With optB88-vdW, we obtain for PbAlLa (I41md) (remark: doubtful: it includes the strain energy of another functional's geometry) a formation energy of -0.37 eV/atom.
With WC, we obtain for cubic Laves phase PbAu2 (+3.6% biaxial strain in the (110) plane) an energy relative to the unstrained cell of 19.88 meV/atom and a mean in-plane stress, positive in tension of 3.937 GPa.
With PBEsol, we obtain for FeZnTe2 (P-4m2) a magnetic moment of 0.00 μB/atom.
Calculations on W2GeSiO8 (Pmmm) (+6.75% shear strain between [001] and [100]) with PBEsol yield a density of states within about 0.4 eV of the Fermi level of 0.332 states/eV per atom.